Simulation summary

rutile TiO2 with 2 Al_Ti and 1 V_O per 8-f.u. cell, lowest-energy ordering sampled, (100) thin film, biaxial misfit strain of +1%, P1 structure, undistorted rutile axes, clamped single domain at 0 K / DFT (PBEsol) (remark: the same calculation in r2SCAN+rVV10 missed its lab check; undoped rutile TiO2 comes out much too soft) / cross-plane relative permittivity ε_r from the D–E chord between ±1 MV/cm: 28.7 / P_ind normal to the film (E = 1 MV/cm, stiffer sense): 2.41 μC cm⁻² / energy-storage density W at 1 MV/cm normal to the film in the stiffer sense: 1.19 J/cm³